Simulation summary

| Compound | Space group | Case | Method | Remark | E_vac − EF [eV] |
|---|---|---|---|---|---|
| Au₄Ag₅In | - | (100) thin film, ~7 Å thick, indexed on the ordered crystal's axes, outermost Ag replaced by Pt | LDA | doubtful | 5.4 |
| YScRuAg | P4mm | (110)-oriented surface, d_slab = 4.7 Å | TASK | - | 2.9 |
| Nb2Te3 | C2/m | (010) surface, 7.3 Å film | r2SCAN | - | 4.6 |
| Ba₂ZnIn | Fm3̄m | (110)-oriented surface, d_slab = 11.6 Å | AM05 | - | 1.4 |
| WCr | - | (001) film, about 13 Å thick ({110} on the underlying cubic axes), with Ti for the outermost Cr | r2SCAN | - | 5.0 |
| SrAuP | - | (100) film, about 8 Å thick (on the ordered crystal's own axes) | PBEsol | - | 3.2 |
| Mg₃Au₂Zn₄ | C2/m | (010)-oriented surface, d_slab = 8.5 Å | r²SCAN+SOC | - | 4.1 |
| CoNiSn₄ | R3̄m | (112̄0)-oriented surface, d_slab = 4.3 Å | r2SCAN | - | 4.4 |
| Cu₃Zn | P6₃/mmc | (0001)-oriented surface, d_slab = 8.4 Å | r2SCAN | - | 4.9 |
| Sc₂IrCo | Fm3̄m | (110)-oriented surface, d_slab = 6.7 Å | PBEsol | - | 4.2 |
| CaNiGa₂ | Cmcm | (001)-oriented surface, d_slab = 13.8 Å | PBEsol | - | 4.1 |
| TaMoS4 | Pmma | sheet, 3 layers | vdW-DF-cx | - | 6.1 |
| RhSn4 | I41/acd | (110) surface, 8.9 Å film | HSE06 | - | 4.3 |
| Mg₇InSn₂ | I4/mmm | (100)-oriented surface, d_slab = 7.2 Å | MS-B86bl | - | 3.8 |
| CoSe2 | - | (001) film, about 10 Å thick, with Te for the outermost Se | PBEsol | - | 4.9 |
| FeSi-type PdGa | - | (001)-oriented surface, d_slab = 12.2 Å | HSE06 | - | 4.4 |
| Nb7Ru | I4/mmm | (100) surface, 4.6 Å film | r2SCAN | - | 4.4 |
| WCo₃Al₂ | P4/mmm | (110)-oriented surface, d_slab = 3.9 Å | PBEsol+SOC | - | 4.8 |
| TaNb2Ru5 | Pbam | (100) surface, 13.5 Å film | HISS | - | 4.1 |
| CaYPt₂ | P4/mmm | (110)-oriented surface, d_slab = 4.9 Å | HSE06 | - | 2.9 |
| LaYZn2In2 | P-3m1 | (11-20) surface, 7.0 Å film | vdW-DF3-opt2 | - | 4.0 |
| V₃Si₂ | P4/mbm | (100)-oriented surface, d_slab = 12.6 Å | optB86b-vdW | - | 4.6 |
| Cu₄Al | I4/m | (100)-oriented surface, d_slab = 8.6 Å | N12 | - | 4.0 |
| Rh₂InSn | I4/mmm | (100)-oriented surface, d_slab = 4.4 Å | HSE06 | - | 4.5 |